DFT-HSE06 predicts that a (010) slab of InNbO₄ (space group P2/c, monoclinic) (11.6 Å film) has an ionization potential (IP) of 8.0 eV.